Compound & Symmetry & Functional & Formation enthalpy [eV atom⁻¹] & lab value \\
\hline
NaCuNi3O8 & P6_3/mmc & r2SCAN+U & -0.90 & - \\
Sc2SnSe5 & C2/m & r2SCAN+rVV10 & -1.34 & - \\
NiTi2Te5 & P-3m1 & r2SCAN+rVV10 & -0.66 & - \\
Nb3Fe2Pd & Fd-3m & GGA-PBEsol & -0.01 & - \\
MoSe & C2/m & r2SCAN+rVV10 & -0.48 & Mo6Se6 (phase not stated): formation enthalpy = -478.4 kJ/mol (298 K, fluorine combustion calorimetry) \\
Ti2NbAl2 & Pmn2_1 & GGA-PBEsol & -0.34 & - \\
SnWO5 & P2_1/c & r2SCAN+rVV10 & -2.12 & - \\
ScGaO & R-3 & r²SCAN & -2.29 & - \\
Co2B2O3Se3 & P-1 & r2SCAN+rVV10 & -1.38 & - \\
NaMoRe2O6 & P-1 & r²SCAN & -1.78 & - \\
Cu2ZrO4 & I4_1/a & r2SCAN+rVV10 & -2.06 & - \\
Eu3Cu2Se4 & P-1 & HSE & -1.49 & - \\